{"compound": "nickel monoaluminide", "space_group": "Pm-3m", "system": "La in solid solution, rich limits from the elemental reference phases or the onset of spontaneous vacancy formation, neglecting secondary compound phases", "method": "PBEsol on r2SCAN geometries", "remark": "the same calculation in r2SCAN missed its lab check; this route is in doubt", "equilibrium activation energy Q for diffusion via Al vacancies in the Ni-rich limit, measured from its lowest-energy site [eV]": 2.14, "equilibrium activation energy for diffusion by the Al vacancy mechanism, relative to its most stable site (Al-rich limit) [eV]": 3.26}
{"compound": "copper dialuminide", "space_group": "I4/mcm", "system": "Os in solid solution, rich limits from the elemental reference phases or the onset of spontaneous vacancy formation, neglecting secondary compound phases", "method": "optB86b-vdW on r2SCAN geometries", "remark": "the same calculation in r2SCAN missed its lab check", "equilibrium activation energy Q for diffusion via Al vacancies in the Cu-rich limit, measured from its lowest-energy site [eV]": 2.92, "equilibrium activation energy for diffusion by the Al vacancy mechanism, relative to its most stable site (Al-rich limit) [eV]": 3.88}
{"compound": "PtAl2", "space_group": "Fm-3m", "system": "dissolved K, rich limits set by the pure elements or spontaneous vacancies, ignoring other compounds", "method": "RPBE on r2SCAN geometries", "remark": "the same calculation in r2SCAN missed its lab check; this route is in doubt", "equilibrium activation energy Q for diffusion via Al vacancies in the Pt-rich limit, measured from its lowest-energy site [eV]": 0.81, "equilibrium activation energy for diffusion by the Al vacancy mechanism, relative to its most stable site (Al-rich limit) [eV]": 3.10}
{"compound": "niobium trialuminide", "space_group": "I4/mmm", "system": "Zn in solid solution, rich limits from the elemental reference phases or the onset of spontaneous vacancy formation, neglecting secondary compound phases", "method": "optB86b-vdW on r2SCAN geometries", "remark": "the same calculation in r2SCAN missed its lab check", "equilibrium activation energy Q for diffusion via Al vacancies in the Nb-rich limit, measured from its lowest-energy site [eV]": 2.72, "equilibrium activation energy for diffusion by the Al vacancy mechanism, relative to its most stable site (Al-rich limit) [eV]": 3.28}